With AM05, we obtain for TiNbW2N4 (titanium niobium tungsten nitride) (space group Amm2, no. 38) a DOS within ~0.2 eV of EF of 0.274 states/eV per atom.